Computed values

Compound, Symmetry, System, Functional, Remark, Result
Si6Ge5Sn, "P3m1, #156", "neutral missing Ge atom (site 1 of 5), 36-atom cell", PBE, "doubtful: the moment doesn't fit the electron count, so bands are partly filled on this k-mesh", computed gap between filled and empty levels 0.000 eV
CdHgTe2, "R3m, #160", "Li incorporated on the Hg sublattice, 1 in 7", PBEsol, -, computed gap between filled and empty levels 0.000 eV
PtCuAl4, "P4/mmm, #123", "(101) slab, 13.4 Å film", PET-MAD-S 1.6 (machine-learned potential), -, surface energy 1.2 J/m2
MgYGa, "P-62m, #189", "(10-10) slab, 6.2 Å film", LDA, -, surface energy 1.5 J/m2
YSc2N3, "I4/mmm, #139", "Mg incorporated on the Sc sublattice, 1 in 10", PBEsol, doubtful, density of states within about 0.4 eV of the Fermi level 0.147 states/eV per atom
L10 PtPd, P4/mmm, "(110) surface, 13.6 Å film", PBE, -, computed band gap 0.0 eV
CaMgO4, "P2_1/c, #14", "(001) slab, 10.3 Å film", HSE06@PBE, -, electron affinity 1.0 eV
Si3CGe2, I-4m2, "P substituting for C, 1 in 5", SevenNet-l3i5 (machine-learned potential), -, substitution energy -1.7 eV
GeSb2SeTe3, R3m, "neutral Se vacancy, under -1.5% of biaxial strain in the (0001) plane (on the ordered crystal's own axes), 28-atom cell, from the pure elements", LDA, doubtful: it includes the strain energy of another functional's geometry, defect formation energy 1.7 eV
AgTlSe, "Pnma, #62", "(010) slab, 9.2 Å film", PBEsol, -, surface energy 0.3 J/m2
TaSbO5, Pm, -, PBEsol, -, computed widest gap near the Fermi level 1.253 eV; computed gap between filled and empty levels 1.253 eV
InAl3O6, "R3, #146", "neutral antisite Al on the In sublattice, 40-atom cell", PBE, -, mean outward shift of the defect site's first shell of neighbours -0.157 Å; largest shift of a host atom 0.218 Å
ScGaF6, "R-3, #148", -, LDA, -, volume 12 Å³/atom
MoP, P-6m2, "(11-20) surface, 6.4 Å film", PBEsol, -, surface energy 2.7 J/m2
GeS, -, "As substituting for S in a sheet, 1 in 16", LDA, -, work function 4.7 eV
SrCaBr4, "R-3m, #166", "(11-20) slab, 7.8 Å film", HSE06@PBE, -, computed smallest direct gap 4.555 eV
GeSiO4, Cmmm, "(100) surface, 15.3 Å film", rigid-ion Morse (force field), -, surface energy 2.0 J/m2
Li4Cl3Br, "C2/m, #12", "neutral missing Li atom (next to 1 Br and 5 Cl), under +3% of biaxial strain in the (001) plane ({311} on the underlying cubic axes), 32-atom cell", PBEsol+D3, "doubtful: the moment doesn't fit the electron count, so bands are partly filled on this k-mesh", computed widest gap near the Fermi level 5.633 eV; computed gap between filled and empty levels 0.000 eV
YScN2, "C2/m, #12", -, vdW-DF, -, computed widest gap near the Fermi level 0.220 eV; computed gap between filled and empty levels 0.220 eV
VAs, P63/mmc, -, LAK, -, density of states within about 0.4 eV of the Fermi level 0.658 states/eV per atom
Pb6TeS2Se3, Cm, -, PBE, -, longitudinal speed of sound in a polycrystal 2.539 km/s; transverse speed of sound in a polycrystal 1.443 km/s; elastic Debye temperature 151.1 K
tetra-auricupride (AuCu), -, -, WC, -, density of states within about 0.2 eV of the Fermi level 0.296 states/eV per atom; mean Fermi velocity 9.393 10⁵ m/s
SiGe, "I-4m2, #119", "neutral missing Si atom (next to 4 Si), under -0.8% of biaxial strain in the (001) plane, 30-atom cell, Ge-rich", PBE, doubtful: it includes the strain energy of another functional's geometry, defect formation energy 3.2 eV
NaBiSSe, "R3m, #160", "(11-20) slab, 8.2 Å film", HSE06@PBE, -, electron affinity 2.9 eV
MgZnO2, "Pmc2_1, #26", "Ag incorporated on the Mg sublattice, 1 in 8", PBEsol, -, substitution energy 6.4 eV
Ge5SiN8, I-4, "neutral N vacancy (next to 3 Ge), 28-atom cell", PBE, -, mean outward shift of the defect site's first shell of neighbours -0.104 Å; largest shift of a host atom 0.190 Å
BiTaTe4, Pmn21, "(100) surface, 7.7 Å film", PBE, -, computed smallest direct gap 0.603 eV
Sb2AsS2, C2/m, "(110) surface, 7.3 Å film", PBEsol, -, surface energy 0.4 J/m2
ScNbS2Se2, "P3m1, #156", -, r2SCAN+rVV10, doubtful: it includes the strain energy of another functional's geometry, energy of formation -1.2 eV/atom
Al2SeS, -, "P incorporated on the Se sublattice in a sheet, 1 in 9", PBE+D3(BJ), -, electron affinity 5.2 eV
Mn2CoIrSi2, Pmc21, -, LDA, -, density 9.652 g/cm³; mean distance to the nearest neighbour 2.300 Å; lattice constant a 3.665 Å; lattice constant b 6.927 Å; lattice constant c 5.654 Å; mean distance from Co to its 4 nearest neighbours 2.240 Å
D019 YAl3, P63/mmc, "neutral Al vacancy, 24-atom cell, Y-rich", PBEsol, -, defect formation energy 1.1 eV